When a monoclinic Ag4SiSe4(010) slab [Cm] (8.8 Å film) is calculated with GGA-PBEsol, the IP is 5.36 eV.